Simulation summary

formula	symmetry	case	theory	remark	defect formation energy [eV]
Pd2Au	I4/mmm	neutral Pd vacancy, 27-atom cell, Pd-rich	HSE06 hybrid DFT	doubtful: it includes the strain energy of another functional's geometry	1.34
yttrium platinum silicide (Y2PtSi3)	Fmmm	neutral V_Y center (next to 4 Pt and 8 Si), 24-atom cell, μ_i = μ_i(pure element)	GGA-PBEsol	-	4.46
zirconium tantalum germanide (Zr3Ta2Ge3)	P63/mcm	neutral V_Ta center, 32-atom cell, μ_i = μ_i(pure element)	r²SCAN+D3(BJ)-ATM+SOC	-	1.92
zirconium nickel silicide (Zr3Ni4Si2)	P31m	neutral V_Zr center, 27-atom cell, μ_i = μ_i(pure element)	BEEF-vdW	doubtful: it includes the strain energy of another functional's geometry	3.46
Ag-Cu-In-Bi compound AgCuIn2Bi2	F222	neutral Bi_Ag center, 36-atom cell, μ_i = μ_i(pure element)	r²SCAN+rVV10	-	1.00
scandium gold germanide (Sc4Au3Ge)	R-3m	neutral V_Sc center (14-fold site), 32-atom cell, μ_i = μ_i(pure element)	r²SCAN+SOC	doubtful: it includes the strain energy of another functional's geometry	1.75
TiGe3O8	P2/m	neutral Ti vacancy, 48-atom cell, from the pure elements	SevenNet-0 (machine-learned potential)	-	14.93
Zn3GaO4	I-42m	neutral H interstitial, 32-atom cell, from the pure elements	r²SCAN+D4	-	0.11
Nb-Pt-Sn compound Nb14PtSn	Cmmm	neutral V_Nb center (site 3 of 6), 32-atom cell, μ_i = μ_i(pure element)	HSE06 hybrid DFT	doubtful: it includes the strain energy of another functional's geometry	4.09
tantalum niobium vanadium carbide (Ta2Nb3VC3)	P3m1	neutral Nb_Ta center (site 2 of 2), 36-atom cell, μ_i = μ_i(pure element)	PET-MAD-S 1.6 (machine-learned potential)	-	0.20
Ga5AlNP5	Pm	neutral V_Ga center (site 5 of 5), 24-atom cell, μ_i = μ_i(pure element)	GGA-PBEsol	doubtful	4.10
Sc-Fe-Al compound ScFe8Al3	P3m1	neutral V_Fe center (site 1 of 4), 36-atom cell, μ_i = μ_i(pure element)	GGA-PBEsol	doubtful	1.92
Ga6P2AsSb3	P3m1	neutral V_Ga center (next to 3 As and 1 Sb), 36-atom cell, μ_i = μ_i(pure element)	GGA-PBEsol	-	2.43
Mg-Zn-In compound Mg5ZnIn2	C2/m	neutral Zn_Mg center (next to 8 Mg and 4 Zn), 32-atom cell, μ_i = μ_i(pure element)	MS-PBEl	doubtful: it includes the strain energy of another functional's geometry	-0.16
Bi2Pd	Fm-3m	neutral Bi vacancy, 24-atom cell, Pd-rich	SCAN	doubtful: it includes the strain energy of another functional's geometry	0.83
B7P4AsSb2	Cm	neutral P vacancy (site 2 of 4), 28-atom cell, from the pure elements	r2SCAN meta-GGA	doubtful: the cell, or its vacuum, may be too small for this result	5.93
Co-Ag-Al compound Co2AgAl2	R3m	neutral Co_Ag center, 35-atom cell, μ_i = μ_i(pure element)	GGA-PBEsol	-	0.24
NaTi2Cl6	P-31m	neutral Na-on-Ti antisite, 27-atom cell, from the pure elements	r2SCAN meta-GGA	doubtful	-0.06
Rb4CuSi2O7	P-1	neutral V_O center (site 3 of 4), 28-atom cell, μ_i = μ_i(pure element)	r2SCAN meta-GGA	-	5.72
calcium yttrium silver sulfide (Ca3Y3AgS8)	R-3m	neutral V_Ca center, 30-atom cell, μ_i = μ_i(pure element)	HSE06 hybrid DFT	-	4.74
Pb6SSeTe4	P1	neutral Pb_Te center (site 4 of 4), 36-atom cell, μ_i = μ_i(pure element)	r2SCAN meta-GGA	doubtful	2.21
Ba-Pt-Pd-In compound BaPtPdIn2	P4/nmm	neutral V_Pd center, 30-atom cell, μ_i = μ_i(pure element)	HSE06 hybrid DFT	doubtful: it includes the strain energy of another functional's geometry	1.27
Fe3Pt4PdNi4	Pm	neutral Ni vacancy (next to 4 Fe, 4 Ni, 2 Pd and 2 Pt), 24-atom cell, from the pure elements	MACE-MPA-0 (machine-learned potential)	-	1.54
YPd9In2	P4/mmm	neutral Pd vacancy (site 2 of 4), 24-atom cell, from the pure elements	PET-OMat-S (machine-learned potential)	-	1.04